Compound & Case & Theory & Remark & E$_{a}$ (from the adsorbed state) [eV] & Saddle-point energy relative to the separated-reactant asymptote [eV] & Reverse barrier [eV] \\
\hline
α-quartz SiO$_{2}$(10$\bar{1}$0) surface with 7.6 vicinal Si-OH groups per nm² & etch step (*O)3SiF + HCl(g) → (*O)2SiClF + *OH (HCl breaking the Si-O back bond), 1.31 nm² slab model & r2SCAN+rVV10 & this method missed its lab check on barriers & 2.03 & 1.50 & 1.32 \\